Computed values

Compound, System, Method, "Hf Bader charge (one atom, 2.7 Å from the defect center) [e]", "O Bader charge (one atom, 2.7 Å from the defect center) [e]", "Hf Bader charge (one atom, 2.9 Å from the defect center) [e]", "O Bader charge (one atom, 2.9 Å from the defect center) [e]", "O Bader charge (one atom, 3.0 Å from the defect center) [e]", Mean Bader charge on 2 Hf atoms at 3.1 Å from the defect centre [e]
monoclinic HfO2, "B_i, charge state +1", DFT-r2SCAN, 2.64, -1.28, 2.64, -1.35, -1.35, 2.65